First-principles data

At the r2SCAN level, Ruddlesden-Popper Sr2TiO4 (I4/mmm) shows a largest eigenvalue of κ_lat (r2SCAN, phonon BTE, T = 300 K) of 6.54 W m-1 K-1.
At the r2SCAN level, Ga4SnSb2Te (I-42m) shows a largest eigenvalue of κ_lat (r2SCAN, phonon BTE, T = 300 K) of 14.06 W m-1 K-1 and a r2SCAN isotope effect P = (κ_pure − κ_nat)/κ_nat on the lattice thermal conductivity at 300 K of 1.96 %.
According to r2SCAN, monoclinic magnesium dititanate (No. 15) (temperature: 300) has a largest eigenvalue of κ_lat (r2SCAN, phonon BTE, T = 300 K) of 7.96 W m-1 K-1, a Tr(κL)/3 of the isotopically pure material at 300 K (BTE, r2SCAN functional) of 7.22 W m-1 K-1, a four-phonon contribution to the total scattering rate of heat-carrying phonons at 300 K (BTE, r2SCAN) of 6.0 %, a phonon mean free path at 50% cumulative lattice thermal conductivity at 300 K (BTE, r2SCAN) of 30.0 nm, a κ_lat along the a axis at 300 K from the phonon Boltzmann equation in r2SCAN of 6.84 W m-1 K-1 and a κL along b at 300 K (r2SCAN, phonon BTE) of 6.80 W m-1 K-1.
At the r2SCAN level, rhombohedral Al4CdAs4Se (No. 160) shows a largest eigenvalue of κ_lat (r2SCAN, phonon BTE, T = 300 K) of 21.21 W m-1 K-1.
According to r2SCAN, trigonal Cd2SeS (No. 156) has a largest eigenvalue of κ_lat (r2SCAN, phonon BTE, T = 300 K) of 8.08 W m-1 K-1.
According to r2SCAN+rVV10, WTeS (P-3m1) has a largest eigenvalue of κ_lat (r2SCAN, phonon BTE, T = 300 K) of 41.83 W m-1 K-1.
At the r2SCAN level, monoclinic Al2Zn2S5 (No. 5) (temperature: 300, grain: 20) shows a largest eigenvalue of κ_lat (r2SCAN, phonon BTE, T = 300 K) of 10.43 W m-1 K-1, a Tr(κL)/3 of the isotopically pure material at 300 K (BTE, r2SCAN functional) of 9.18 W m-1 K-1, a four-phonon contribution to the total scattering rate of heat-carrying phonons at 300 K (BTE, r2SCAN) of 6.2 %, a phonon mean free path at 50% cumulative lattice thermal conductivity at 300 K (BTE, r2SCAN) of 216.0 nm, a κ_lat along the a axis at 300 K from the phonon Boltzmann equation in r2SCAN of 10.40 W m-1 K-1 and a κL along b at 300 K (r2SCAN, phonon BTE) of 8.40 W m-1 K-1.
According to r2SCAN, In4AsP3 (Amm2) has a largest eigenvalue of κ_lat (r2SCAN, phonon BTE, T = 300 K) of 37.71 W m-1 K-1.
At the r2SCAN level, trigonal AlInAg2O4 (No. 164) shows a largest eigenvalue of κ_lat (r2SCAN, phonon BTE, T = 300 K) of 17.88 W m-1 K-1 and a r2SCAN isotope effect P = (κ_pure − κ_nat)/κ_nat on the lattice thermal conductivity at 300 K of 0.73 %.
At the r2SCAN level, Y2SiTe (I41/amd) (temperature: 300) (remark: without scattering by electrons; metallic, and in good metals electrons carry most of the heat; the lattice part leaves out scattering by electrons, so may be too high) shows a largest eigenvalue of κ_lat (r2SCAN, phonon BTE, T = 300 K) of 12.86 W m-1 K-1, a Tr(κL)/3 of the isotopically pure material at 300 K (BTE, r2SCAN functional) of 11.82 W m-1 K-1, a κ_lat along the a axis at 300 K from the phonon Boltzmann equation in r2SCAN of 12.86 W m-1 K-1, a κL along b at 300 K (r2SCAN, phonon BTE) of 12.86 W m-1 K-1 and a phonon thermal conductivity along the c axis at 300 K from r2SCAN Boltzmann transport calculations of 8.80 W m-1 K-1.
According to r2SCAN+rVV10, rhombohedral Ga4HgAs4Se (No. 160) has a largest eigenvalue of κ_lat (r2SCAN, phonon BTE, T = 300 K) of 5.11 W m-1 K-1.
At the r2SCAN+rVV10 level, tetragonal ZnMg3Te4 (No. 121) (temperature: 300) shows a largest eigenvalue of κ_lat (r2SCAN, phonon BTE, T = 300 K) of 11.17 W m-1 K-1, a Tr(κL)/3 of the isotopically pure material at 300 K (BTE, r2SCAN functional) of 11.40 W m-1 K-1, a four-phonon contribution to the total scattering rate of heat-carrying phonons at 300 K (BTE, r2SCAN) of 18.7 %, a phonon mean free path at 50% cumulative lattice thermal conductivity at 300 K (BTE, r2SCAN) of 237.6 nm, a κ_lat along the a axis at 300 K from the phonon Boltzmann equation in r2SCAN of 11.17 W m-1 K-1 and a κL along b at 300 K (r2SCAN, phonon BTE) of 11.17 W m-1 K-1.
At the r2SCAN level, hexagonal molybdenum dinitride (No. 187) shows a largest eigenvalue of κ_lat (r2SCAN, phonon BTE, T = 300 K) of 181.15 W m-1 K-1.
According to r2SCAN, monoclinic TcCu2Br6 (No. 14) (temperature: 300) (remark: without scattering by spins) has a largest eigenvalue of κ_lat (r2SCAN, phonon BTE, T = 300 K) of 1.21 W m-1 K-1, a Tr(κL)/3 of the isotopically pure material at 300 K (BTE, r2SCAN functional) of 1.01 W m-1 K-1, a κ_lat along the a axis at 300 K from the phonon Boltzmann equation in r2SCAN of 1.06 W m-1 K-1, a κL along b at 300 K (r2SCAN, phonon BTE) of 0.85 W m-1 K-1 and a phonon thermal conductivity along the c axis at 300 K from r2SCAN Boltzmann transport calculations of 1.03 W m-1 K-1.
According to r2SCAN, orthorhombic ScNaCl4 (No. 60) has a largest eigenvalue of κ_lat (r2SCAN, phonon BTE, T = 300 K) of 1.11 W m-1 K-1.
According to r2SCAN+rVV10, monoclinic TbSCl (No. 14) (temperature: 300) has a largest eigenvalue of κ_lat (r2SCAN, phonon BTE, T = 300 K) of 3.27 W m-1 K-1, a Tr(κL)/3 of the isotopically pure material at 300 K (BTE, r2SCAN functional) of 2.83 W m-1 K-1, a four-phonon contribution to the total scattering rate of heat-carrying phonons at 300 K (BTE, r2SCAN) of 10.0 %, a phonon mean free path at 50% cumulative lattice thermal conductivity at 300 K (BTE, r2SCAN) of 18.1 nm, a κ_lat along the a axis at 300 K from the phonon Boltzmann equation in r2SCAN of 2.09 W m-1 K-1 and a κL along b at 300 K (r2SCAN, phonon BTE) of 3.12 W m-1 K-1.
According to r2SCAN, monoclinic InCu2S3 (No. 9) (temperature: 300) (remark: without scattering by electrons; metallic, and in good metals electrons carry most of the heat; the lattice part leaves out scattering by electrons, so may be too high) has a largest eigenvalue of κ_lat (r2SCAN, phonon BTE, T = 300 K) of 13.57 W m-1 K-1, a Tr(κL)/3 of the isotopically pure material at 300 K (BTE, r2SCAN functional) of 12.89 W m-1 K-1, a κ_lat along the a axis at 300 K from the phonon Boltzmann equation in r2SCAN of 13.27 W m-1 K-1, a κL along b at 300 K (r2SCAN, phonon BTE) of 12.12 W m-1 K-1 and a phonon thermal conductivity along the c axis at 300 K from r2SCAN Boltzmann transport calculations of 13.25 W m-1 K-1.
At the r2SCAN+rVV10 level, rhombohedral In2MgSe2S2 (No. 166) shows a largest eigenvalue of κ_lat (r2SCAN, phonon BTE, T = 300 K) of 11.11 W m-1 K-1 and a κL/κL,bulk for 50 nm grains at 300 K (r2SCAN+vdW) of 47.9 %.
According to r2SCAN+rVV10, orthorhombic InSiAs (No. 44) has a largest eigenvalue of κ_lat (r2SCAN, phonon BTE, T = 300 K) of 22.25 W m-1 K-1.
At the r2SCAN level, γ-lithium beryllium silicate shows a largest eigenvalue of κ_lat (r2SCAN, phonon BTE, T = 300 K) of 19.15 W m-1 K-1.
According to r2SCAN, wurtzite-derived MoZn3N4 has a largest eigenvalue of κ_lat (r2SCAN, phonon BTE, T = 300 K) of 35.11 W m-1 K-1.
According to r2SCAN+rVV10, zinc-blende calcium telluride has a largest eigenvalue of κ_lat (r2SCAN, phonon BTE, T = 300 K) of 2.71 W m-1 K-1.
According to r2SCAN, rhombohedral magnesium cyanamide (No. 166) has a largest eigenvalue of κ_lat (r2SCAN, phonon BTE, T = 300 K) of 26.77 W m-1 K-1.
At the r2SCAN+rVV10 level, rhombohedral Te4O9 (No. 148) shows a largest eigenvalue of κ_lat (r2SCAN, phonon BTE, T = 300 K) of 3.43 W m-1 K-1.